Computed values

ZrO2, o-phase, Pbca, antipolar, +1% biaxial strain relative to the polar phase's (001) plane, lowest-energy orientation for this phase / r2SCAN+rVV10 / average AIM (Bader) charge of Zr 2.69 e / average AIM (Bader) charge of O -1.34 e